LDA predicts that Ge3PbC4 in Pm has an electronic density of states near the Fermi level (within about 0.2 eV) of 0.271 states/eV per atom.

HSE06 predicts that Pb3MgSe4 in R-3m, No. 166 (+1.5% strain along [1-100], no Poisson relaxation) has a computed direct gap E_g,dir of 0.959 eV.

PBEsol gives FeNiAl2 in P4/mmm, No. 123 a volumetric mass density of 6.059 g cm⁻³, a mean nearest-neighbor separation of 2.452 Å, a cell length a of 2.870 Å, a unit-cell parameter c of 5.607 Å and an average distance from the Ni site to its 8 nearest neighbors of 2.495 Å.

BLYP predicts that Sc5BiTe4 in Immm has a computed band-gap energy of 0.00 eV.